Computed values

antiferrodistortive O3SrTi, Mg_Ti-Al_Ti, in the q = -1 charge state
functional: DFT-r2SCAN
remark: such values missed their lab check
initial-state O 1s core-level binding energy shift relative to the pristine crystal for an atom 2.8 Å from the defect center (2nd highest value among 3 inequivalent site types at that distance): -0.30 eV
initial-state O 1s core-level binding-energy shift relative to the perfect crystal (single atom 2.8 Å from the defect center, highest value among 3 inequivalent sites at that distance): -0.17 eV
O 1s binding energy shift relative to defect-free bulk in the initial-state approximation (single atom 3.0 Å from the defect centre): -0.34 eV
O 1s binding energy shift relative to defect-free bulk in the initial-state approximation (single atom 3.9 Å from the defect centre): -0.18 eV
O 1s binding energy shift relative to defect-free bulk in the initial-state approximation (single atom 4.1 Å from the defect centre): -0.20 eV

cubic O3Y2 in Ia-3, Zr_Y-Ge_Y, charge -2, Y position with CN 6 and d(Y–O) = 2.25–2.33 Å, plus Y position with CN 6 and d(Y–O) = 2.28 Å
functional: DFT-r2SCAN
remark: such values missed their lab check
O 1s binding energy shift relative to defect-free bulk in the initial-state approximation (single atom 3.9 Å from the defect centre): -1.29 eV
O 1s binding energy shift relative to defect-free bulk in the initial-state approximation (single atom 4.0 Å from the defect centre): -0.22 eV
O 1s binding energy shift relative to defect-free bulk in the initial-state approximation (single atom 4.7 Å from the defect centre): -0.62 eV

A-La2O3, O_i-Y_La, charge state 0, at the O site with 6 La neighbors at 2.73 Å
functional: DFT-r2SCAN
remark: such values missed their lab check
O 1s binding energy shift relative to defect-free bulk in the initial-state approximation (single atom 3.3 Å from the defect centre): 0.02 eV
mean initial-state O 1s binding energy shift of 2 atoms at 3.4 Å from the defect centre, relative to the pristine crystal: -0.04 eV
O 1s binding energy shift relative to defect-free bulk in the initial-state approximation (single atom 3.8 Å from the defect centre): 0.02 eV
O 1s binding energy shift relative to defect-free bulk in the initial-state approximation (single atom 4.2 Å from the defect centre): 0.06 eV
O 1s binding energy shift relative to defect-free bulk in the initial-state approximation (single atom 4.4 Å from the defect centre): -0.01 eV
O 1s binding energy shift relative to defect-free bulk in the initial-state approximation (single atom 4.8 Å from the defect centre): -0.09 eV